BaRuRhP2 (I-4m2), neutral B interstitial, 25-atom cell
functional: DFT-HSE06
density of states N(E) averaged over approximately EF ± 0.4 eV: 0.243 states/eV per atom

Co4NiSi5 (P4/m), neutral Ni on the Co site (Ni_Co), simulation box of 30 atoms
functional: DFT-HSE06
density of states N(E) averaged over approximately EF ± 0.4 eV: 0.212 states/eV per atom
spin polarisation near the Fermi level: -25.10 %
total spin moment ms of the cell: 7.959 μB
maximum atom-resolved spin moment: 1.114 μB

Zr5ZnSn3 (P63/mcm), Ga substituting for Sn, 1 in 12
functional: DFT-HSE06
density of states N(E) averaged over approximately EF ± 0.4 eV: 0.596 states/eV per atom

Ca2Pt3InAl4 (P-4m2)
functional: MGGAC
density of states N(E) averaged over approximately EF ± 0.4 eV: 0.436 states/eV per atom

Ni4GeSi (P4mm), neutral vacancy on the Si sublattice (V_Si), simulation box of 24 atoms
functional: DFT (LDA)
density of states N(E) averaged over approximately EF ± 0.4 eV: 0.613 states/eV per atom

Ga2AlN2P (P63mc), substitutional Si on the P site (Si_P), site fraction 1/6
functional: DFT-HSE06
density of states N(E) averaged over approximately EF ± 0.4 eV: 0.051 states/eV per atom

MgMoF6 (R-3), substitutional Ta on the Mo site (Ta_Mo), site fraction 1/4
functional: TM
remark: doubtful: the average over energy may be far from the value at the Fermi level itself, and can even change the other way
density of states N(E) averaged over approximately EF ± 0.4 eV: 0.443 states/eV per atom
spin polarisation near the Fermi level: 73.21 %

YPtPdIn (P-3m1), neutral Y-on-In antisite (next to 6 Pd), 32-atom cell
functional: DFT-HSE06
density of states N(E) averaged over approximately EF ± 0.4 eV: 0.437 states/eV per atom

InSn (P-6m2)
functional: DFT (LDA)
remark: doubtful
density of states N(E) averaged over approximately EF ± 0.4 eV: 0.500 states/eV per atom

Fe6In2B (P-62m)
functional: DFT-PBEsol
density of states N(E) averaged over approximately EF ± 0.4 eV: 0.773 states/eV per atom
spin polarisation near the Fermi level: -50.71 %
maximum atom-resolved spin moment: 2.413 μB
magnetocrystalline anisotropy energy (MAE, easy axis positive): -0.034 meV atom⁻¹
Ku: -0.426 MJ/m³
orbital magnetic moment of the most magnetic element: 0.073 μB

W3B2 (P4/mbm)
functional: rev-vdW-DF2
density of states N(E) averaged over approximately EF ± 0.4 eV: 0.443 states/eV per atom

TaMoSi2C4 (P3m1), Sb substituting for Ta, 1 in 4
functional: DFT-r2SCAN
density of states N(E) averaged over approximately EF ± 0.4 eV: 0.328 states/eV per atom

Sn3S4Te2 (C2/m)
functional: r2SCAN+D3(BJ)
density of states N(E) averaged over approximately EF ± 0.4 eV: 0.126 states/eV per atom
frequency of the highest optical mode at Γ in the computed cell: 309.4 cm-1

V7Pt (Im-3m), Cu substituting for Pt, 1 in 4
functional: DFT-HSE06
density of states N(E) averaged over approximately EF ± 0.4 eV: 0.901 states/eV per atom

CoNi2InSb (P-6m2), neutral In interstitial (In_i), simulation box of 30 atoms
functional: AM05
density of states N(E) averaged over approximately EF ± 0.4 eV: 0.792 states/eV per atom

Nb6Si5 (C2/c), Ta substituting for Nb (8-fold site), 1 in 24
functional: DFT-r2SCAN
density of states N(E) averaged over approximately EF ± 0.4 eV: 0.494 states/eV per atom